DFT results

1. amorphous In-Ga-Zn-O (In:Ga:Zn = 4:2:3), In atom (neighbours O at 2.08, 2.08, 2.10, 2.14 and 2.22 Å; nearest metal Zn at 2.97 Å; 3.18 Å from the defect) at interstitial H (charge 0; as H on metal; nearest metals Zn at 1.7 Å, In at 2.4 Å, Zn at 3.0 Å, In at 3.2 Å and Zn at 3.2 Å): HSE06 on r²SCAN geometries (remark: a learned potential made the glass; the structure isn't a minimum in HSE06; this method's Ga and In couplings were 30 to 70% too small in two measured radicals; the isotropic part lacks core polarization; this form is never the stable one in HSE06) isotropic hyperfine interaction with the indium-115 nucleus -29.1 MHz, ¹¹⁵In HFCC (smallest-magnitude principal component) -28.6 MHz, ¹¹⁵In A-tensor principal value (middle by absolute value) -29.1 MHz, ¹¹⁵In hyperfine interaction along the principal axis of strongest coupling -29.7 MHz
2. amorphous InGaZnO4, Zn atom (bonded to 4 O; 3.16 Å from the defect) at interstitial H (charge -1; as a hydroxyl; nearest metals Zn at 2.4 Å, Ga at 2.5 Å, Ga at 2.5 Å, In at 2.7 Å and Zn at 3.2 Å): r2SCAN (remark: such values missed their lab check; a learned potential made the glass; metals trap two of the electrons, and in HSE06 such forms are almost never as stable as charge +1; includes a lasting rearrangement of the glass) ⁶⁷Zn quadrupolar coupling constant C_Q -32.9 MHz, EFG asymmetry parameter η 0.34
3. amorphous In-Ga-Zn oxide (In:Ga:Zn = 2:1:3), O atom (bonded to 2 In, 1 Ga and 1 Zn; 3.61 Å from the defect) at interstitial H (charge +1; as a hydroxyl; nearest metals Ga at 2.4 Å, In at 2.6 Å, In at 2.7 Å, In at 2.8 Å and In at 3.1 Å): r2SCAN (remark: not checked against measurements; a learned potential made the glass; without the cell's charged background, about 0.2 eV higher per unit of positive charge; with the core hole its sign may differ) initial-state ΔBE(O 1s) vs. the O mean in the defect-free film 0.20 eV, O 1s binding energy shift in the initial-state approximation, relative to the same atom without the defect 0.23 eV
4. monoclinic HfO₂, Se dopant on an O site, O site surrounded by 3 Hf atoms averaging 2.08 Å away, m_tot(q = +3) = 1 μB, m_tot(q = +2) = 0 μB: HSE06 (remark: it has rearranged away from the named sites; one charge is never the lowest (negative U); the host also self-traps holes; such barriers missed their lab check, and real ones can be far lower) height of the crossing point above the initial-state minimum in the configuration coordinate diagram, hole capture at q = +2 0.01 eV, ΔEb for h⁺ capture (Marcus), initial charge state +2 0.01 eV
5. hexagonal CaPd₂Al₃ intermetallic (P6/mmm, No. 191), r2SCAN-relaxed structure: LAK ⟨vF⟩ 6.52 ×10⁵ m/s
6. the gas-phase addition MoOCl3 + H2 → MoH(OH)Cl3: ωB97M-V//ωB97X-D3(BJ) (remark: not checked against measurements) enthalpic barrier at 298 K from infinitely separated reactants along the doublet reaction path 160.6 kJ/mol
7. surface formed by adsorbing HCl on bare MgO(100) at an areal density of 0.7 nm⁻², 1.41 nm² supercell: RPBE//r²SCAN+rVV10 change in vacuum level on surface modification, aligned to the potential in the slab interior 0.88 eV
8. gaseous Pt(CO)2(NCMe), name: (acetonitrile)dicarbonylplatinum: ωB97X-D3(BJ) center-to-ligand Pt-C separation 1.895 Å, internuclear separation R(Pt–N) 2.218 Å, angle C-Pt-C 129 °, C-Pt-N bond angle 116 °
9. an isolated pair of neutral Tc and Os atoms, lowest electronic state found, head-on collision, by centre-of-mass energy: scalar-relativistic Hartree-Fock (remark: not checked against measurements; lacks spin-orbit coupling, which matters here) r_min at 10 eV 1.665 Å, r_min at 30 eV 1.412 Å, r_min at 100 eV 1.170 Å
10. hydrogenated silicon-rich silicon nitride (SRN, a-SiN:H, H atomic fraction 13%) represented by Si₅₂N₅₆H₁₆, reaction Si-N + NH3 → Si-NH2 + H-N of one molecule with one Si-N bond, at one 1.75 Å bond picked for a low transition state, with the attacked Si bonded to 3 N and 1 Si, and the leaving N to 1 H and 2 Si at angles of 109° and 123° to the bond: transition-state theory on r²SCAN+rVV10 (remark: not checked against measurements; the glass is a bond-switching model; may be several orders of magnitude too high; the attacked bond doesn't fully break; no tunnelling or back reaction) log10 of the reaction rate constant k in s⁻¹ at 25 °C, starting from the molecular precursor state beside the bond -5.3, decadic logarithm of the rate in s⁻¹, normalised per bond, with the dissolved molecules in equilibrium with 1 bar of gas at 25 °C -5.3
11. bare (001) surface of C54-TiSi₂, surface Ti atom (bonded to H and 8 Si; 0.1 Å below the adsorbate-free surface's top heavy atom) beside reacted HCl (split into Cl (on Ti) and H (on Si and Ti)), surface coverage 0.64 nm⁻²: RPBE ΔSCF on r²SCAN+rVV10 geometries (remark: its lab check passed, but had no case like this; the thin slab distorts; the surface is metastable, as it has a lower form; includes a rearrangement of the slab; other products may be lower) titanium 2p3/2 core-electron binding energy shift (ΔCEBE) from the same level in the substrate 0.46 eV
12. dissociation of adsorbed CH₂ into adsorbed CH and H on C-precovered Ir(111) (3.9 C atoms per nm²), supercell area of 1.03 nm²: harmonic transition-state theory on r²SCAN+rVV10//rev-vdW-DF2 (remark: the same calculation in rev-vdW-DF2 missed its lab check on clean surfaces' barriers; the layer rearranges into a lower form than its reference; the search may have missed a lower arrangement of the layer) log₁₀(k_−1/s⁻¹), reverse step, per site with θ = 1 for each reacting adsorbate, T = 300 °C 7.8